Computed values

We ran rev-vdW-DF2 on cyclo[CH(SiI)CHCHCHCH] adsorbed on Si-terminated HfSi(210) (axes b < c < a) (remark: some starts fell apart, so it may be short-lived) and found that its shortest interfacial I–Hf bond, adsorbate I to surface Hf is 2.94 Å, its shortest Si-Si bond length at the adsorbate/surface interface is 2.35 Å, its shortest interfacial Si–Hf bond, adsorbate Si to surface Hf is 2.59 Å, its shortest interfacial C–Hf bond, adsorbate C to surface Hf is 2.75 Å, its internal I-Si bond length of the adsorbate is 2.81 Å and its internal Si-C bond length of the adsorbate is 1.98 Å.